formula & symmetry & case & method & remark & surface energy γ [J/m²] & experiment \\
\hline
VWO$_{4}$ & Cmmm & (100) slab, 13.3 Å thick film & PBE & - & 0.8 & - \\
rhombohedral YOF & R-3m & (0001) surface, 18.8 Å film & LDA & doubtful: it includes the strain energy of another functional's geometry & 1.3 & - \\
body-centered cubic gold & - & (110) slab, 4.6 Å thick film & EAM (force field) & - & 1.2 & Au (Fm-3m): mean surface energy 1.39 J/m² (at the melting point) \\
W$_{3}$Nb & Cmmm & (010) slab, 4.5 Å thick film & PBEsol & - & 3.2 & - \\
Ge$_{2}$N$_{2}$O & Cmc2$_{1}$ & (010) slab, 11.6 Å thick film & PBE+D3(BJ) & doubtful: it includes the strain energy of another functional's geometry & 1.7 & - \\
cobalt monoboride & Pnma & (100) slab, 5.1 Å thick film & PBE & doubtful: it includes the strain energy of another functional's geometry & 3.0 & - \\
AlSc$_{3}$ & P6$_{3}$/mmc & (0001) slab, 9.9 Å thick film & r²SCAN & - & 1.4 & - \\
InAl2GaAs3Sb & Cm & (010) surface, 8.3 Å film & r²SCAN & - & 0.6 & - \\